hexagonal WSeTe [P63mc], two-dimensional (2D) nanosheet, number of layers: 1 | rev-vdW-DF2 (remark: doubtful) | electron effective mass 0.38 m0
rhombohedral Y2InAlO6 [R3] | DFT (PBEsol) | electron effective mass 0.43 m0
monoclinic GaAl5Sb4As2 [Pm] | DFT (PBE) | electron effective mass 0.07 m0
monoclinic BeCd4Se2Te3 [Cm] | DFT (PBEsol) | electron effective mass 0.08 m0